DFT results

We ran DFT (LDA) on CuAu-I-type platinum manganese and found that its net magnetic moment μ is 0.0 μB per atom.

When tetrataenite (FeNi) ((001) plane strained biaxially by +2%) is calculated with DFT (PBEsol), the net magnetic moment μ is 1.6 μB per atom. In experiments on unstrained Fe0.5Ni0.5 (alloy, Fm-3m), the saturation moment per atom is 1.56 μB (single crystal, 300 K, disordered, volume magnetization).

When Sr<sub>2</sub>ZrRuO<sub>6</sub> (space group I4/m, no. 87) (+1% uniaxial strain parallel to [100]) is calculated with DFT (PBE), the net magnetic moment μ is 0.2 μB per atom.

We ran DFT (PBEsol) on CrTiN<sub>2</sub> (space group P4/mmm, no. 123) (+2.4% uniaxial strain parallel to [001]) and found that its net magnetic moment μ is 0.6 μB per atom.

We ran PBEsol+U on MnFeC<sub>2</sub>O<sub>6</sub> (space group R-3, no. 148) and found that its net magnetic moment μ is 0.1 μB per atom.

We ran r2SCAN+D3(BJ)-ATM on hexagonal Mo3 Re1 S8 (space group P6̄m2) and found that its net magnetic moment μ is 0.1 μB per atom.

We ran SCAN on L10 NiPt (space group P4/mmm) and found that its net magnetic moment μ is 0.6 μB per atom. Experiment gives NiPt (disordered, Fm-3m) a saturation moment per atom of 0.25 μB (disordered, vibrating sample magnetometer).

When LaFeGe (space group P-62m, no. 189) is calculated with DFT (PBE), the net magnetic moment μ is 0.8 μB per atom.

We ran LDA (VWN) on Mn<sub>2</sub>FeCo (space group P4/mmm, no. 123) (uniaxially strained by +2% along [001], zero transverse strain) and found that its net magnetic moment μ is 1.7 μB per atom.

When FePt2Ni9 (space group P4/mmm) (-1% uniaxial strain along [001]) is calculated with DFT (LDA), the net magnetic moment μ is 0.7 μB per atom.

We ran PBE+U on GdAg3Br6 (space group R-3) and found that its net magnetic moment μ is 0.7 μB per atom.

We ran AM05 on vanadium(IV) oxide(B) (space group C2/m, no. 12) and found that its net magnetic moment μ is 0.3 μB per atom.